First-principles data

Q: What does r2SCAN give for a Ga atom (bonded to 4 O; 3.44 Å from the defect) at an O vacancy (charge 0; the missing O was bonded to 2 Ga and 1 Zn; nearest metals Zn at 1.4 Å, Ga at 1.7 Å, Ga at 3.0 Å, Ga at 3.1 Å and Ga at 3.4 Å) in amorphous gallium-zinc oxide (1:1 Ga:Zn) (remark: not checked against measurements; a learned potential made the glass; with the core hole its sign may differ)?
A: The initial-state contribution to the Ga 1s binding energy shift from the average over Ga atoms in the defect-free film is 0.37 eV and the ΔE_B(Ga 1s, initial state) with respect to the same site in the defect-free cell is 0.15 eV.

Q: What does r2SCAN give for a Ga atom (bonded to 4 O; 3.20 Å from the defect) at an O vacancy holding two H (charge 0; as two H on metals; the missing O was bonded to 2 Ga and 2 Zn; nearest metals Zn at 1.7 Å, Ga at 2.0 Å, Ga at 2.2 Å, Zn at 2.4 Å and Zn at 3.5 Å) in amorphous Ga-Zn oxide (Ga:Zn = 2:1) (remark: not checked against measurements; a learned potential made the glass; with the core hole its sign may differ)?
A: The initial-state contribution to the Ga 1s binding energy shift from the average over Ga atoms in the defect-free film is -0.20 eV and the ΔE_B(Ga 1s, initial state) with respect to the same site in the defect-free cell is 0.04 eV.

Q: What does r2SCAN give for a Ga atom (bonded to 4 O; 3.32 Å from the defect) at interstitial H (charge -1; as a hydroxyl; nearest metals Ga at 2.5 Å, Ga at 2.5 Å, Ga at 2.7 Å, Ga at 3.2 Å and Ga at 3.2 Å) in amorphous Ga2O3 (remark: not checked against measurements; a learned potential made the glass; metals trap two of the electrons; without the cell's charged background, about 0.2 eV higher per unit of positive charge; with the core hole its sign may differ)?
A: The initial-state contribution to the Ga 1s binding energy shift from the average over Ga atoms in the defect-free film is -0.35 eV and the ΔE_B(Ga 1s, initial state) with respect to the same site in the defect-free cell is -0.07 eV.

Task: estimate the r2SCAN result for a Ga atom (bonded to 4 O; 3.39 Å from the defect) at two interstitial H from a split H2 (charge 0; as one H on metal and a hydroxyl; the metals nearest to either H are Zn at 1.7 Å, In at 2.1 Å, Zn at 2.5 Å, Zn at 2.5 Å and In at 2.7 Å) in InGaZnO4 quenched into the amorphous state at 270 K ps⁻¹ (remark: not checked against measurements; a learned potential made the glass; with the core hole its sign may differ).
Answer: initial-state contribution to the Ga 1s binding energy shift from the average over Ga atoms in the defect-free film -0.21 eV and ΔE_B(Ga 1s, initial state) with respect to the same site in the defect-free cell -0.14 eV

Task: estimate the r2SCAN result for a Ga atom (neighbours O at 1.87, 1.87 and 1.88 Å; H at 1.58 Å; nearest metal Ga at 3.04 Å; 1.58 Å from the defect) at an O vacancy holding one H (charge +1; as H on metal; the missing O was bonded to 2 Ga and 1 Zn; nearest metals Ga at 1.7 Å, Zn at 2.2 Å, Ga at 2.2 Å, Zn at 2.8 Å and Ga at 3.2 Å) in non-crystalline In–Ga–Zn oxide with [In]:[Ga]:[Zn] = 2:3:1 (remark: not checked against measurements; a learned potential made the glass; includes a lasting rearrangement of the glass; without the cell's charged background, about 0.2 eV higher per unit of positive charge; with the core hole its sign may differ).
Answer: initial-state contribution to the Ga 1s binding energy shift from the average over Ga atoms in the defect-free film 0.34 eV and ΔE_B(Ga 1s, initial state) with respect to the same site in the defect-free cell 0.11 eV

Task: estimate the r2SCAN result for a Ga atom (bonded to 4 O; 2.90 Å from the defect) at an O vacancy (charge 0; the missing O was bonded to 3 Ga; nearest metals Ga at 1.5 Å, Ga at 1.5 Å, Ga at 2.4 Å, Ga at 2.9 Å and Ga at 3.3 Å) in amorphous gallium-zinc oxide (5:1 Ga:Zn) (remark: not checked against measurements; a learned potential made the glass; with the core hole its sign may differ).
Answer: initial-state contribution to the Ga 1s binding energy shift from the average over Ga atoms in the defect-free film -0.16 eV and ΔE_B(Ga 1s, initial state) with respect to the same site in the defect-free cell -0.10 eV

Task: estimate the r2SCAN result for a Ga atom (bonded to 4 O; 3.04 Å from the defect) at interstitial H (charge -1; as a hydroxyl; nearest metals Ga at 2.4 Å, Ga at 2.5 Å, Ga at 2.6 Å, Ga at 3.0 Å and In at 3.1 Å) in non-crystalline In–Ga–Zn oxide with [In]:[Ga]:[Zn] = 1:4:1 (remark: not checked against measurements; a learned potential made the glass; metals trap two of the electrons, and in HSE06 such forms are almost never as stable as charge +1; without the cell's charged background, about 0.2 eV higher per unit of positive charge; with the core hole its sign may differ).
Answer: initial-state contribution to the Ga 1s binding energy shift from the average over Ga atoms in the defect-free film 0.30 eV and ΔE_B(Ga 1s, initial state) with respect to the same site in the defect-free cell 0.24 eV

Task: estimate the r2SCAN result for a Ga atom (bonded to 4 O; 3.98 Å from the defect) (the lower in shift of 2 such) at an O vacancy (charge 0; the missing O was bonded to 1 In and 2 Ga; nearest metals Ga at 1.5 Å, Ga at 1.7 Å, In at 2.3 Å, In at 3.5 Å and In at 3.6 Å) in amorphous indium-gallium oxide (1:1 In:Ga) (remark: not checked against measurements; a learned potential made the glass; with the core hole its sign may differ).
Answer: initial-state contribution to the Ga 1s binding energy shift from the average over Ga atoms in the defect-free film 0.20 eV and ΔE_B(Ga 1s, initial state) with respect to the same site in the defect-free cell 0.06 eV

Task: estimate the r2SCAN result for a Ga atom (bonded to 4 O; 3.75 Å from the defect) at interstitial H (charge -1; as a hydroxyl; nearest metals Ga at 2.5 Å, In at 2.7 Å, Ga at 2.7 Å, Ga at 2.9 Å and Ga at 2.9 Å) in amorphous In-Ga oxide (In:Ga = 1:5) (remark: not checked against measurements; a learned potential made the glass; metals trap two of the electrons, and in HSE06 such forms are almost never as stable as charge +1; without the cell's charged background, about 0.2 eV higher per unit of positive charge; with the core hole its sign may differ).
Answer: initial-state contribution to the Ga 1s binding energy shift from the average over Ga atoms in the defect-free film -0.08 eV and ΔE_B(Ga 1s, initial state) with respect to the same site in the defect-free cell -0.04 eV

Task: estimate the r2SCAN result for a Ga atom (bonded to 4 O; 3.97 Å from the defect) at an O vacancy holding one H (charge +1; as H on metal; the missing O was bonded to 1 In and 2 Ga; nearest metals Ga at 1.9 Å, In at 2.2 Å, Ga at 2.3 Å, Ga at 3.1 Å and Ga at 3.7 Å) in amorphous In-Ga oxide (In:Ga = 1:2) (remark: not checked against measurements; a learned potential made the glass; without the cell's charged background, about 0.2 eV higher per unit of positive charge; with the core hole its sign may differ).
Answer: initial-state contribution to the Ga 1s binding energy shift from the average over Ga atoms in the defect-free film 0.40 eV and ΔE_B(Ga 1s, initial state) with respect to the same site in the defect-free cell -0.07 eV